Computed values

bare α-quartz SiO2(0001), closed by siloxane bridges, gain peak (mostly the antisymmetric deformation of CH3 bonded to C) in the infrared difference spectrum (after less before, reacting groups only, field normal to the surface, 20 cm-1 line width) of the step Hf(NEtMe)4 → Hf(NEtMe)3* + NEtMe*, cell area 1.4 nm² by r²SCAN+rVV10 (remark: not checked against measurements; the product may have lower forms) -> integrated absorption intensity A gained per cell, as for one IR line of equal height 15 km/mol
otherwise H-covered Si(001)-2×1, with one Ge atom in the nearest like top site that isn't bonded to the site, reaction SiH2Cl2(g) → SiH2Cl* + Cl* (dissociative adsorption) at the two atoms of one dimer (bare Si and bare Si), 2.36 nm² cell by rev-vdW-DF2//r²SCAN+rVV10 (remark: r2SCAN+rVV10 missed its lab check on barriers) -> energy barrier measured from the adsorbed state 0.08 eV, ΔE‡ measured from the infinitely separated reactants -0.32 eV, reverse activation energy 1.86 eV, E$_{a}$,overall (largest energy increase from any state to a later one) 0.08 eV
ZrO$_{2}$ (Pca2₁) doped with Si at 6.25% of the cation sublattice, (111) film, in-plane biaxial strain 0%, a single quasi-random Zr$_{30}$Si$_{2}$O$_{64}$ configuration, best (lowest) unconstrained path found for reversing P in 32 f.u. by r²SCAN+rVV10 (remark: not checked against measurements; the path passes a structure below both polar states) -> ferroelectric switching barrier 4.5 meV per formula unit
CH$_{3}$N(CH$_{2}$)CH$_{2}$C(CH$_{2}$)O* dissociation to CH$_{2}$N(CH$_{2}$)CH$_{2}$C(CH$_{2}$)O* + H* at the (111) surface of copper by RPBE//rev-vdW-DF2 (remark: not checked against measurements) -> ΔE$_{rxn}$ (species adsorbed separately) 0.52 eV
[WO$_{2}$(OH)$_{2}$(H$_{2}$O)$_{2}$](aq), dist. oct., spin mult. 1 by ωB97M-V/SMD//B3LYP-D4 with no outer waters -> W–oxo Wiberg bond index 1.66, bond order between tungsten and coordinated OH⁻ from Wiberg analysis 0.75, W–O(H2O) WBI 0.20
monoclinic gallium oxide, V$_{\mathrm{Ga}}$-F$_{\mathrm{O}}$ complex, charge -1, spin 1/2, on the Ga site with 4 O at a mean 1.84 Å and the O site with 3 Ga at a mean 1.91 Å, about Cs symmetry, nucleus: Ga with 4 O at 1.83 to 1.87 Å, 3.23 Å from the atom with the most spin, mean of 2 alike by DD-PBE0 on HSE06 geometries (remark: the isotropic part lacks core polarization) -> ⁶⁹Ga isotropic hyperfine coupling -2.93 MHz, anisotropic part (A∥ − a$_{iso}$)/2 of the ⁶⁹Ga hyperfine interaction 0.42 MHz
alpha-arsenic triselenide, Sb$_{\mathrm{Se}}$, site 4e (2 × As, mean bond length 2.45 Å) by r²SCAN+rVV10 with HSE06 band edges (remark: a further charge may be stable; this method missed its lab check) -> lowest value of q among the stable charge states -1 e
reaction Ir(Me-amd)(CO)2* → Ir(Me-amd)(CO)* + CO* on Si-terminated IrSi(011) (axes b < a < c), Me-amd: N,N'-dimethylacetamidinate by harmonic transition-state theory on optB88-vdW//rev-vdW-DF2 (remark: the same calculation in rev-vdW-DF2 missed its lab check on barriers) -> log10(k$_{1}$/s⁻¹), forward step, T = 200 °C 7.9, log10(k$_{1}$/s⁻¹), forward step, T = 300 °C 8.9, log10(k$_{1}$/s⁻¹), forward step, T = 400 °C 9.6, log10(k$_{rev}$/s⁻¹) at 300 °C, per site at unit coverages 4.8, reactive sticking coefficient at 300 °C (log10) 0.0